First-principles data

Calculations on C13H19NO4 (P21) with r2SCAN+rVV10 yield an elastic tensor component C11 of 24.2 GPa, an elastic tensor component C12 of 10.4 GPa, an elastic tensor component C13 of 9.4 GPa, an elastic tensor component C22 of 25.5 GPa, an elastic tensor component C23 of 8.4 GPa and an elastic tensor component C33 of 40.1 GPa. Calculations on hafnium molybdenum oxide (HfMoO4) (I41/amd) with r2SCAN+U yield an elastic tensor component C11 of 594 GPa, an elastic tensor component C12 of 118 GPa, an elastic tensor component C13 of 122 GPa, an elastic tensor component C33 of 588 GPa, an elastic tensor component C44 of 106 GPa and an elastic tensor component C66 of 100 GPa.